DFT results

| Compound | Symmetry | System | Theory | Remark | Surface formation energy [J/m2] |
|---|---|---|---|---|---|
| Ti4WCo3 | P4/mmm | (110) surface, 10.7 Å film | GGA-PBEsol | - | 2.31 |
| CoCu6Al (11-20) surface | R-3m, no. 166 | d_slab = 6.0 Å | EAM (force field) | - | 1.52 |
| Sc4Ir3 (0001) surface | R-3m, no. 166 | d_slab = 7.3 Å | r²SCAN | - | 1.17 |
| WPt5 (100) surface | Cmmm, no. 65 | d_slab = 5.8 Å | WC | doubtful: it includes the strain energy of another functional's geometry | 2.75 |
| Sr2FeTaO6 (010) surface | P21/c, no. 14 | d_slab = 11.2 Å | r2SCAN+rVV10 | not the ground state; doubtful: it includes the strain energy of another functional's geometry | 1.52 |
| Ba2HgAsSb (010) surface | P21/m, no. 11 | d_slab = 14.1 Å | vdW-DF3-opt1 | doubtful: it includes the strain energy of another functional's geometry | 0.67 |
| Ti2GeO6 (001) surface | P42/mnm, no. 136 | d_slab = 13.2 Å | r2SCAN+D3(BJ)-ATM | - | 2.25 |
| ZrAu2Al (110) surface | Fm-3m, no. 225 | d_slab = 4.6 Å | r2SCAN+SOC | - | 1.32 |
| NaCl-type tin arsenide (110) surface | - | d_slab = 12.1 Å | GGA-PBEsol | - | 0.61 |
| NbNi4Al5 (101) surface | P4/mmm, no. 123 | d_slab = 8.4 Å | GGA-PBEsol | - | 2.46 |
| Ti3VCN3 (11-20) surface | R3m, no. 160 | d_slab = 5.9 Å | PET-OMAD-S (machine-learned potential) | - | 3.06 |
| Mg4La2IrRh | Amm2 | (010) surface, 8.3 Å film | HSE | doubtful: it includes the strain energy of another functional's geometry | 0.95 |